## VMoPt<sub>4</sub>Si<sub>6</sub> (Pm), neutral Vac<sub>Si</sub> (site 5 of 6), simulation box of 24 atoms
HSE06 results
average DOS within approximately ±0.4 eV of the Fermi level: 0.288 states/eV per atom

## MgLaSi<sub>2</sub> (I4<sub>1</sub>/amd), neutral Mg<sub>Si</sub> (3-fold site), simulation box of 32 atoms
HISS results
average DOS within approximately ±0.4 eV of the Fermi level: 0.178 states/eV per atom

## Pt<sub>2</sub>Ni<sub>3</sub>Si<sub>2</sub> (C2/m)
r2SCAN+rVV10 results
average DOS within approximately ±0.4 eV of the Fermi level: 0.513 states/eV per atom

## Ca2Pt3Zn (R-3m), neutral H interstitial, 24-atom cell
r2SCAN results
average DOS within approximately ±0.4 eV of the Fermi level: 0.323 states/eV per atom

## TiPd<sub>5</sub>Si (P4/mmm), neutral Pd<sub>Ti</sub>, simulation box of 28 atoms
PBEsol results
average DOS within approximately ±0.4 eV of the Fermi level: 0.357 states/eV per atom

## Zr<sub>3</sub>Cu<sub>4</sub>Si<sub>4</sub> (C2/m), Hf<sub>Zr</sub> (12-fold site), sublattice concentration 1/9
PBEsol results
average DOS within approximately ±0.4 eV of the Fermi level: 0.418 states/eV per atom

## Fe<sub>2</sub>CoPt (P-6m2)
PBEsol results
average DOS within approximately ±0.4 eV of the Fermi level: 1.127 states/eV per atom
spin polarization P close to the Fermi level: -49.94 %
largest local spin magnetic moment μ<sub>spin</sub>: 2.685 Bohr magnetons

## Ti<sub>4</sub>NbC<sub>3</sub>N<sub>2</sub> (R-3m)
r2SCAN+SOC results
average DOS within approximately ±0.4 eV of the Fermi level: 0.297 states/eV per atom

## A15 Nb<sub>3</sub>Al, Li<sub>Al</sub>, 25% Li substitution
LDA (VWN) results
average DOS within approximately ±0.4 eV of the Fermi level: 1.294 states/eV per atom

## BaSi2 (R-3m), Ge substituting for Si (site 2 of 2), 1 in 16
TASK results
average DOS within approximately ±0.4 eV of the Fermi level: 0.201 states/eV per atom

## orthorhombic MnAl<sub>6</sub>, Pd<sub>Mn</sub>, sublattice concentration 1/6
PBEsol results
average DOS within approximately ±0.4 eV of the Fermi level: 0.318 states/eV per atom

## Ag5Cu4 (R3)
r2SCAN results
average DOS within approximately ±0.4 eV of the Fermi level: 0.273 states/eV per atom

## ZrTiN<sub>2</sub> (P4mm), neutral V<sub>N</sub> (site 4 of 6), simulation box of 48 atoms
PBEsol results
average DOS within approximately ±0.4 eV of the Fermi level: 0.410 states/eV per atom

## MoCr<sub>2</sub> (Fd-3m), neutral Mo<sub>Cr</sub>, simulation box of 24 atoms
TM results
average DOS within approximately ±0.4 eV of the Fermi level: 1.259 states/eV per atom

## Sc<sub>3</sub>Pt<sub>2</sub>Al (C2/m), Cd<sub>Al</sub>, sublattice concentration 1/6
r2SCAN results
average DOS within approximately ±0.4 eV of the Fermi level: 0.579 states/eV per atom

## Ta<sub>4</sub>VC<sub>5</sub> (I4/mmm)
GAM results
average DOS within approximately ±0.4 eV of the Fermi level: 0.424 states/eV per atom

## Ba<sub>2</sub>Mg<sub>6</sub>Sn<sub>3</sub> (P31m)
PBEsol results
average DOS within approximately ±0.4 eV of the Fermi level: 0.381 states/eV per atom

## MnFe3Se4 (P-42m)
GAM results
average DOS within approximately ±0.4 eV of the Fermi level: 0.819 states/eV per atom
spin polarization P close to the Fermi level: 24.96 %
largest local spin magnetic moment μ<sub>spin</sub>: 3.076 Bohr magnetons

## Zr<sub>3</sub>GaC<sub>2</sub> (P6<sub>3</sub>/mmc), neutral Zr<sub>Ga</sub>, simulation box of 36 atoms
LDA results
average DOS within approximately ±0.4 eV of the Fermi level: 0.333 states/eV per atom

## Zr<sub>2</sub>Ti<sub>3</sub>Si<sub>4</sub> (P2<sub>1</sub>/c), Ge<sub>Si</sub> (next to 1 Si, 5 Ti and 3 Zr), sublattice concentration 1/16
HSE12 results
average DOS within approximately ±0.4 eV of the Fermi level: 0.409 states/eV per atom

## La<sub>8</sub>P<sub>4</sub>Se<sub>3</sub> (C2/m)
BEEF-vdW results
average DOS within approximately ±0.4 eV of the Fermi level: 0.648 states/eV per atom

## Y<sub>2</sub>Cu<sub>3</sub>GaGe<sub>4</sub> (C222), Li<sub>Cu</sub> (4-fold site), sublattice concentration 1/9
optPBE-vdW results
average DOS within approximately ±0.4 eV of the Fermi level: 0.234 states/eV per atom

## Ta2TiC3 (Pmmm)
LDA results
average DOS within approximately ±0.4 eV of the Fermi level: 0.320 states/eV per atom

## VRuPtNi (Pmmm), Nb<sub>V</sub>, sublattice concentration 1/8
HSE06 results
average DOS within approximately ±0.4 eV of the Fermi level: 0.609 states/eV per atom